DFT results

Task: estimate the DFT (PBE) result for Ta4WC5 [I4/m].
Answer: heat of formation -0.4 eV per atom

Q: What does DFT (r2SCAN) give for UZrO4 [P-1]?
A: The heat of formation is -3.7 eV per atom.